Within LDA, RuFe in Pm-3m is found to have an average DOS within approximately ±0.2 eV of the Fermi level of 1.405 states/eV per atom, a mean Fermi speed of 3.741 10⁵ m/s, a DOS spin polarization near E_F of -25.71 % and a maximum site-projected spin moment of 2.391 μB.
Within MACE-MPA-0 (machine-learned potential), AgLi2CuS2 in P-6m2 (under 8 GPa) is found to have a volume of 14.3 Å³/atom.
Hf3Co3Ge2Si in P-6 was studied in PET-OMat-S (machine-learned potential), where its volume equals 15.0 Å³/atom.
CaTiO2Cl2 in Pmm2 was studied in vdW-DF-cx (remark: doubtful), where its hole effective mass m_h* harmonically averaged over directions equals 1.781 mₑ.
Within PET-OMat-S (machine-learned potential), SnPbSi2Ge4 in I-4 is found to have an enthalpy of formation of 0.11 eV per atom.
BiSb3SeTe5 in Cm (-1% biaxial strain in the (001) plane) was studied in r2SCAN+D3(BJ), where its maximum first-shell Te–neighbour separation r_max equals 3.229 Å and its strain along the (001) plane normal equals 1.099 %.
sodium aurate (NaAuO2) in C2/m was studied in PBE (remark: doubtful; without LO-TO splitting), where its highest optical phonon frequency at Γ equals 555 cm-1.
A sheet of In4AlGaS6 was studied in PBE, where its calculated direct band gap equals 2.297 eV.
Within PBE, RbKSn2O3 in R-3m (ε_biax = -1% in the (0001) plane) is found to have a volume of 23.5 Å³/atom.
MnAu2Al in Fm-3m was studied in r²SCAN, where its total magnetic moment per atom equals 1.02 μ_B/atom. In the lab, it shows a saturation moment per atom of 1.05 μB (L2_1).
Within PBEsol, WMo2N3 in Cmc21 (under 7.5 GPa) is found to have an average DOS within approximately ±0.4 eV of the Fermi level of 0.442 states/eV per atom.
Within SevenNet-l3i5 (machine-learned potential), PbZnSeTe in R3m (remark: without LO-TO splitting) is found to have a highest optical phonon frequency at Γ of 178 cm-1.
Li4PbSe2I2 in P4/mmm (uniaxial strain ε = +1.2% along [100]) was studied in PET-MAD-S 1.6 (machine-learned potential), where its volume equals 27.9 Å³/atom.
Within rev-vdW-DF2, SnWS2Se2 in P3m1 is found to have an average DOS within approximately ±0.2 eV of the Fermi level of 0.256 states/eV per atom.
SnSi4C5 in Imm2 was studied in PET-OMAD-S (machine-learned potential), where its isotropic shear modulus μ (Hill approximation) equals 142.5 GPa and its E_VRH equals 343.1 GPa.
PbSiGe2 in P-4m2 (uniaxial strain ε = -2% along [110]) was studied in PBEsol, where its average lateral strain equals 0.696 %.